{"formula": "Se6TaTiZr", "case": "Sn-on-Ti substitution in a sheet, 1 in 4", "xc": "WC", "remark": "doubtful: it includes the strain energy of another functional's geometry", "energy of substitution [eV]": 2.78}
{"formula": "monoclinic AlAs3In2", "sg": "Cm", "case": "Hg-on-Al substitution, 1 in 5", "xc": "PET-OMat-S (machine-learned potential)", "energy of substitution [eV]": 1.55}
{"formula": "cubic C4TaTi3", "sg": "Pm-3m", "case": "Ge-on-C substitution (next to 2 Ta and 4 Ti), 1 in 16", "xc": "rev-vdW-DF2", "remark": "doubtful: it includes the strain energy of another functional's geometry", "energy of substitution [eV]": 4.01}
{"formula": "tetragonal AuZr", "sg": "P4/mmm", "case": "Pt-on-Au substitution, 1 in 16", "xc": "PET-MAD-S 1.6 (machine-learned potential)", "energy of substitution [eV]": -0.86}
{"formula": "Ti5Rh3", "sg": "P4/mmm", "case": "Hf substituting for Ti (site 1 of 3), 1 in 20", "xc": "r2SCAN", "energy of substitution [eV]": 0.06}
{"formula": "cubic Co7Ge6Hf4", "sg": "Im-3m", "case": "Nb-on-Co substitution (6-fold site), 1 in 14", "xc": "PET-OMat-S (machine-learned potential)", "energy of substitution [eV]": 0.69}
{"formula": "tetragonal GaGe3Ni4Sc2", "sg": "P-4m2", "case": "Cd-on-Ga substitution, 1 in 4", "xc": "PET-MAD-S 1.6 (machine-learned potential)", "energy of substitution [eV]": 1.33}
{"formula": "triclinic C3Ge4Si7", "sg": "P1", "case": "Ga-on-Si substitution (site 6 of 7), 1 in 14", "xc": "LDA", "remark": "doubtful: it includes the strain energy of another functional's geometry", "energy of substitution [eV]": -0.12}
{"formula": "orthorhombic AlMg5Pt6", "sg": "Immm", "case": "Au-on-Pt substitution (13-fold site), 1 in 12", "xc": "PBEsol", "remark": "doubtful", "energy of substitution [eV]": 0.74}
{"formula": "ZnGeO3", "sg": "Pnma", "case": "Co substituting for Ge, 1 in 8", "xc": "vdW-DF-cx", "remark": "doubtful: it includes the strain energy of another functional's geometry", "energy of substitution [eV]": 2.46}
{"formula": "hexagonal C2GaGeHf4", "sg": "P-6m2", "case": "Zr-on-Hf substitution (site 2 of 2), 1 in 16", "xc": "PBEsol", "energy of substitution [eV]": 0.01}
{"formula": "Ba3Sr", "sg": "P-6m2", "case": "Cs substituting for Ba (next to 12 Ba), 1 in 27", "xc": "WC", "remark": "doubtful: it includes the strain energy of another functional's geometry", "energy of substitution [eV]": 0.39}
{"formula": "Be2Nb3", "sg": "P4/mbm", "case": "Mn substituting for Nb (12-fold site), 1 in 18", "xc": "MACE-MPA-0 (machine-learned potential)", "energy of substitution [eV]": 0.39}
{"formula": "tetragonal Al4CoRu3", "sg": "P4/mmm", "case": "Ni-on-Co substitution, 1 in 4", "xc": "optB86b-vdW", "remark": "doubtful: it includes the strain energy of another functional's geometry", "energy of substitution [eV]": -0.24}
{"formula": "Zr2Se", "sg": "P63/mmc", "case": "Cl substituting for Se, 1 in 8", "xc": "LDA", "remark": "doubtful: it includes the strain energy of another functional's geometry", "energy of substitution [eV]": 0.48}
{"formula": "bridgmanite (MgO3Si)", "case": "Te-on-Mg substitution, 1 in 8", "xc": "r2SCAN+rVV10", "energy of substitution [eV]": 11.06}
{"formula": "rhombohedral Fe2O6SnTl", "sg": "R3", "case": "As-on-Sn substitution, 1 in 4", "xc": "vdW-DF", "remark": "doubtful: it includes the strain energy of another functional's geometry", "energy of substitution [eV]": 2.35}
{"formula": "Fe4Co2SnSi", "sg": "P-4m2", "case": "Ru substituting for Fe (13-fold site), 1 in 16", "xc": "MACE-MPA-0 (machine-learned potential)", "energy of substitution [eV]": -0.05}
{"formula": "orthorhombic Al6Mn", "case": "Mo-on-Mn substitution, 1 in 4", "xc": "MACE-MPA-0 (machine-learned potential)", "energy of substitution [eV]": 0.36}
{"formula": "SnPt4S10", "sg": "P-1", "case": "Rh substituting for Pt (site 2 of 2), 1 in 8", "xc": "PBEsol", "remark": "doubtful: it includes the strain energy of another functional's geometry", "energy of substitution [eV]": 0.20}
{"formula": "trigonal Al3Pt2", "sg": "P-3m1", "case": "As-on-Pt substitution, 1 in 18", "xc": "PBEsol", "energy of substitution [eV]": 3.31}
{"formula": "monoclinic Cl3CrRb", "sg": "C2/c", "case": "Sb-on-Cr substitution (site 2 of 2), 1 in 8", "xc": "PBEsol", "remark": "not the ground state", "energy of substitution [eV]": 1.49}
{"formula": "tetragonal Ag2GeMgS4", "sg": "I-4", "case": "Ga-on-Ge substitution, 1 in 5", "xc": "r2SCAN", "energy of substitution [eV]": -0.09}
{"formula": "tetragonal Cl2Cs2F4Pt", "sg": "I4/mmm", "case": "Ba-on-Cs substitution, 1 in 8", "xc": "HSE06", "remark": "doubtful: it includes the strain energy of another functional's geometry", "energy of substitution [eV]": -1.68}